Computed values

We ran hybrid DFT (HSE06) on Cd7BiSe8 in Cm (short dopant–dopant distance) (remark: doubtful: it includes the strain energy of another functional's geometry) and found that its pair interaction energy E_int (negative values indicate attraction) is -0.991 eV.
When Sr4Sn2PO7 in Cmm2 (dopants on mutually distant sites) is calculated with hybrid DFT (HSE06) (remark: doubtful: it includes the strain energy of another functional's geometry), the pair interaction energy E_int (negative values indicate attraction) is -0.851 eV.
We ran PET-OMAD-S+D3(BJ) (machine-learned potential) on Ag4Cd2Sn2Te7Se in Cm (dopants on mutually distant sites) and found that its pair interaction energy E_int (negative values indicate attraction) is -0.015 eV.
We ran PET-MAD-S 1.6 (machine-learned potential) on LuIn8As9 in R3m (dopants on mutually distant sites) and found that its pair interaction energy E_int (negative values indicate attraction) is -0.002 eV.
We ran r²SCAN+D3(BJ)-ATM+SOC on As14Be2Te19 in P1 (dopants on mutually distant sites) (remark: doubtful: it includes the strain energy of another functional's geometry) and found that its pair interaction energy E_int (negative values indicate attraction) is -2.494 eV.
We ran BEEF-vdW on TiCo7Al8 in Cmmm (intermediate pair configuration) (remark: doubtful: it includes the strain energy of another functional's geometry) and found that its pair interaction energy E_int (negative values indicate attraction) is -0.407 eV.
When Cu2As2ClF9 in P1 (dopants on mutually distant sites) is calculated with HSE06+D3(BJ) (remark: not the ground state; doubtful: it includes the strain energy of another functional's geometry), the pair interaction energy E_int (negative values indicate attraction) is -0.091 eV.
When W4Sn2TeS7Se4 in P1 (intermediate pair configuration) is calculated with r²SCAN+SOC (remark: doubtful: it includes the strain energy of another functional's geometry), the pair interaction energy E_int (negative values indicate attraction) is 0.232 eV.
We ran DFT (r2SCAN) on W4SiSe7 in P-6m2 (short dopant–dopant distance) (remark: doubtful: it includes the strain energy of another functional's geometry) and found that its pair interaction energy E_int (negative values indicate attraction) is -0.810 eV.
We ran DFT (r2SCAN) on Ti13Mo13Si2C24 in R3 (short dopant–dopant distance) (remark: doubtful: the reference from which the result counts may be unsound) and found that its pair interaction energy E_int (negative values indicate attraction) is -3.336 eV.
When Zr10Mo10B2C13 in P1 (intermediate pair configuration) is calculated with DFT (LDA) (remark: doubtful: it includes the strain energy of another functional's geometry), the pair interaction energy E_int (negative values indicate attraction) is 0.325 eV.
We ran PBEsol+D3 on Ga13Pb2Al10N25 in P1 (middle pair) (remark: doubtful: it includes the strain energy of another functional's geometry) and found that its pair interaction energy E_int (negative values indicate attraction) is -0.200 eV.
When Sr9LaPd4In2 in C2/m (far pair) is calculated with hybrid DFT (HSE06) (remark: doubtful: it includes the strain energy of another functional's geometry), the pair interaction energy E_int (negative values indicate attraction) is 0.074 eV.
We ran HISS on Ca2La2Ag8Si7Ge in Imma (dopants on mutually distant sites) (remark: doubtful: it includes the strain energy of another functional's geometry) and found that its pair interaction energy E_int (negative values indicate attraction) is -0.003 eV.
We ran DFT (r2SCAN) on Ir8SiO15 in P1 (dopants on mutually distant sites) (remark: doubtful: it includes the strain energy of another functional's geometry) and found that its pair interaction energy E_int (negative values indicate attraction) is -0.441 eV.
We ran MACE-MPA-0 (machine-learned potential) on Li17CoO18 in C2 (intermediate pair configuration) (remark: doubtful: the cells may differ in a second way, such as a distortion that only some of them made, so their differences needn't come from the stated change) and found that its pair interaction energy E_int (negative values indicate attraction) is -0.812 eV.